Simulation summary

compound  symmetry  system  functional  remark  formation energy [eV]
In8Se7S  P3m1  neutral Se vacancy (V_Se) (site 7 of 7), 48-atom simulation cell, with respect to the elemental phases  HSE06+D3(BJ)  doubtful: it includes the strain energy of another functional's geometry  2.88
YCuAl2  C2/m  neutral Cu vacancy (V_Cu) (site 1 of 2), 36-atom simulation cell, with respect to the elemental phases  AM05  doubtful: it includes the strain energy of another functional's geometry  1.94
InGa5AlAs7  R3m  neutral As vacancy (site 7 of 7), 42-atom cell, from the pure elements  HSE06  doubtful: it includes the strain energy of another functional's geometry  4.01
Zr2Sn3S10  P-3m1  neutral Sn vacancy (V_Sn) (site 1 of 2), 45-atom simulation cell, with respect to the elemental phases  PET-MAD-S 1.6+D3(BJ) (machine-learned potential)  -  3.39
Hf5Si4  P-31m  neutral O at an interstitial site (O_i), 54-atom cell, Si-rich growth conditions  HSE06  doubtful: it includes the strain energy of another functional's geometry  -2.11
SrCa3Rh  P-1  neutral Rh vacancy (V_Rh), 30-atom simulation cell, with respect to the elemental phases  r2SCAN+SOC  doubtful: it includes the strain energy of another functional's geometry  1.39
Ca3Cu4Si2  C2/m  neutral Si interstitial, 27-atom cell, from the pure elements  LDA  doubtful: it includes the strain energy of another functional's geometry  -0.34
Zr3SSe4Te  P3m1  neutral Se-on-Te antisite (Se_Te), 36-atom simulation cell, with respect to the elemental phases  rVV10  -  -0.68
BaOsBiO6  P312  neutral Cu at an interstitial site (Cu_i), 27-atom simulation cell, with respect to the elemental phases  PBEsol  -  2.11
ScHfN  P3m1  neutral Sc vacancy, 27-atom cell, from the pure elements  r2SCAN-L  doubtful: it includes the strain energy of another functional's geometry  3.22
TaSn2S2Se4  P3m1  neutral Ta vacancy (V_Ta), 36-atom simulation cell, with respect to the elemental phases  rVV10  -  2.34
BaZnIn3  I4mm  neutral B at an interstitial site (B_i), 25-atom simulation cell, with respect to the elemental phases  PET-MAD-S 1.6 (machine-learned potential)  -  2.76
Ta5Nb3C2N2  P3m1  neutral N vacancy (V_N) (next to 6 Ta), 48-atom simulation cell, with respect to the elemental phases  PBEsol  -  3.59
Ti4Nb4Si5Ge3  Pm  neutral Ge vacancy (V_Ge) (site 2 of 3), 32-atom simulation cell, with respect to the elemental phases  r²SCAN  -  2.11
YNi5B2  Immm  neutral Y vacancy (V_Y), 32-atom simulation cell, with respect to the elemental phases  r²SCAN  -  4.62
CrFeNi6  P4/mmm  neutral Ni-on-Fe antisite (Ni_Fe), 32-atom simulation cell, with respect to the elemental phases  r2SCAN+rVV10  -  0.83
LiBa3Ru2O9  P-3m1  neutral O vacancy (V_O) (next to 2 Ru), 30-atom simulation cell, with respect to the elemental phases  LDA  doubtful: it includes the strain energy of another functional's geometry  3.65
Y3RhGe3  P-1  neutral Ge vacancy (V_Ge) (next to 1 Ge, 1 Rh and 7 Y), 28-atom simulation cell, with respect to the elemental phases  PET-MAD-S 1.6 (machine-learned potential)  -  2.83
SrCaIr2Si2  P4mm  neutral Ca-on-Sr antisite (Ca_Sr), 24-atom simulation cell, with respect to the elemental phases  MS2  doubtful: it includes the strain energy of another functional's geometry  -0.01
TaRu3Si2  P4/mmm  neutral C at an interstitial site (C_i), 24-atom simulation cell, with respect to the elemental phases  PBEsol  -  -0.57
RuCoCu2Al6  P3m1  neutral Cu vacancy (next to 8 Al and 3 Co), 30-atom cell, from the pure elements  HSE06  doubtful: it includes the strain energy of another functional's geometry  1.27
V4AuSiC2  P-6m2  neutral Si-on-Au antisite, 32-atom cell, from the pure elements  MACE-MPA-0 (machine-learned potential)  -  -0.49
B3P2As  Pmm2  neutral B vacancy (V_B) (site 3 of 4), 24-atom simulation cell, with respect to the elemental phases  PBEsol  -  2.79
NbAu2Zn3  P4/mmm  neutral Zn vacancy (V_Zn) (next to 8 Au and 4 Zn), 24-atom simulation cell, with respect to the elemental phases  PBEsol  -  0.72